Computed values

According to r2SCAN, intermetallic Be5Zr (P6/mmm) has a density of states within about 0.2 eV of the Fermi level of 0.233 states/eV per atom.